First-principles data

According to PBEsol ΔSCF on r2SCAN+rVV10 geometries, an N atom (in C6H18HfN3; bonded to 2 C and Hf) of the adsorbed product of the step Hf(NMe2)4 → Hf(NMe2)3* + NMe2* on bare (110)-oriented tungsten surface (coverage 0.88 × 10¹⁴ cm⁻²) (remark: its lab check passed, but had no case like this; the product may have lower forms; the hole is probably overscreened in this small cell; a charge-transfer final state, so the main line may lie higher) has a N 1s binding energy (referenced to the Fermi level, calibrated to one measured line) of 398.27 eV.
According to r2SCAN ΔSCF on r2SCAN+rVV10 geometries, an N atom (bonded to 3 C; one of 2 alike) of intact adsorbed 1,3-dimethylimidazol-2-ylidene on amorphous SiO2 after drying, with 1.4 free OH/nm² and exposed, strained Si centers (coverage 0.69 × 10¹⁴ cm⁻²) (remark: its lab check passed, but had no case like this; one small patch, and a learned potential made the glass; the surface is metastable, as it has a lower form) has a BE(N 1s) relative to E_vac of the surface prior to adsorption (single-line experimental calibration) of 407.46 eV.